1. FeCr2Br6 (Cc): r2SCAN+U+rVV10 volume 26.0 Å³ per atom
2. trigonal KLiMgTe2 (No. 156): r²SCAN volume 31.6 Å³ per atom